{"formula": "monoclinic TeSO₄", "sg": "Cc", "xc": "r²SCAN", "hull distance [meV atom⁻¹]": 90, "atomization energy per atom [eV/atom]": 3.82, "density ρ [g/cc]": 4.10, "ΔE_f with SOC [eV/atom]": -1.045}
{"formula": "hexagonal CrSnO₂", "sg": "P6₃/mmc", "case": "at 300 K", "xc": "r²SCAN+U", "remark": "metallic, and in good metals electrons carry most of the heat; the lattice part leaves out scattering by electrons, so may be too high", "intragrain lattice thermal conductivity along a for a grain size of 100 nm [W m-1 K-1]": 22, "κ_L ∥ b (within one 100 nm grain) [W m-1 K-1]": 22, "c-axis lattice thermal conductivity of a single 100 nm grain [W m-1 K-1]": 5.0}
{"formula": "trigonal LaCrWO₆", "sg": "P3̄1c", "xc": "r²SCAN+U", "remark": "without LO-TO splitting", "maximum zone-center phonon frequency (no LO-TO splitting) [cm-1]": 802}
{"formula": "rhombohedral Sr₃CaIrO₆", "sg": "R3̄c", "xc": "r²SCAN", "rms vibrational amplitude of strontium along a single axis at T = 0 K [angstrom]": 0.039, "rms vibrational amplitude of calcium along a single axis at T = 0 K [angstrom]": 0.044, "rms vibrational amplitude of iridium along a single axis at T = 0 K [angstrom]": 0.026, "rms vibrational amplitude of oxygen along a single axis at T = 0 K [angstrom]": 0.057}
{"formula": "brownmillerite-type Sr₂In₂O₅", "xc": "r²SCAN", "phonon cutoff frequency [cm-1]": 688, "mean vibrational frequency [cm-1]": 273, "Debye temperature from the mean lattice vibrational frequency [K]": 524, "largest frequency gap in the phonon band structure [cm-1]": 16, "zero-point vibrational energy (ZPVE) [meV atom⁻¹]": 50.8, "specific heat at constant volume at 298 K [kJ/(kg K)]": 0.390}
{"formula": "monoclinic WP₂", "sg": "C2/m", "xc": "PBEsol + SOC", "temperature coefficient of resistance (TCR) at room temperature [% per K]": 0.40, "electrical resistivity at 77 K [micro-ohm cm]": 5.2, "8 nm wire resistivity at room temperature along the best of three axes [micro-ohm cm]": 42, "300 K current-weighted mean free path of conduction electrons [nm]": 6.1, "transport relaxation time τ_tr (Drude model, 300 K) [fs]": 14, "electron thermal conductivity k_e at room temperature (WF law) [W m-1 K-1]": 15}
{"formula": "tetragonal MoSi₂", "xc": "r²SCAN", "percent a-axis strain at 1% volumetric strain": 0.36, "relative change in cell parameter c (%) for a relative volume change of 1%": 0.28}
{"formula": "β-Ag₂Se", "case": "electron transport", "xc": "HSE06 + SOC", "S at carrier concentration 1e+18 cm⁻³ and T = 900 K [μV K⁻¹]": -43, "S at carrier concentration 1e+19 cm⁻³ and T = 900 K [μV K⁻¹]": -52, "S at carrier concentration 1e+20 cm⁻³ and T = 900 K [μV K⁻¹]": -58}
{"formula": "half-Heusler ZrCoBi", "xc": "r²SCAN", "max. polar LO freq. [cm-1]": 267}
{"formula": "Sr2Re6S11", "sg": "R-3c", "case": "at 600 K", "xc": "r²SCAN", "a-axis phonon thermal conductivity κ_ph [W m-1 K-1]": 0.79, "phonon thermal conductivity along b [W m-1 K-1]": 0.79, "lattice part of the thermal conductivity along c [W m-1 K-1]": 1.3}
{"formula": "hexagonal YInO₃", "sg": "P6₃/mmc", "xc": "r²SCAN", "ΔH_f [eV/atom]": -2.83}
{"formula": "hexagonal K₃As", "sg": "P6₃/mmc", "xc": "HSE06 + SOC", "number density of carriers of each sign without doping at 600 K [cm⁻³]": 1.4e+17, "number density of carriers of each sign without doping at 900 K [cm⁻³]": 2.3e+18}